Computed values

Q: What does r2SCAN+rVV10 shifted to the HSE06 gap give for RbSnS3 in P-1?
A: The calculated optical absorption onset relative to E_g is 0.26 eV, the photon energy at which the direct absorption coefficient reaches 10 μm⁻¹ is 3.40 eV, the α_direct at λ = 589 nm is 0.00 per μm and the ideal PCE at 0.5 μm absorber thickness (direct transitions only) is 6.0 %.

Task: estimate the r2SCAN+rVV10 shifted to the HSE06 gap result for K₃VTe₂Se₂ in Fmm2, #42.
Answer: calculated optical absorption onset relative to E_g 0.03 eV, photon energy at which the direct absorption coefficient reaches 10 μm⁻¹ 2.01 eV, α_direct at λ = 589 nm 14 per μm and ideal PCE at 0.5 μm absorber thickness (direct transitions only) 30.3 %